Computed values

| Compound | Symmetry | Theory | Theoretical E_gap [eV] |
|---|---|---|---|
| triclinic MoOSeCl7 | P-1, triclinic | r2SCAN+U+rVV10 | 2.58 |
| rhombohedral Ba2NiTcO6 | R-3m, rhombohedral | r2SCAN+U | 0.19 |